Calculated properties

MACE-MPA-0 (machine-learned potential) gives Sr2Fe2OS2Cl2 (I4/mmm) (-2% uniaxial strain along [001]) a strain energy of 1.729 meV atom⁻¹ and a tension-positive uniaxial stress of -1.298 GPa.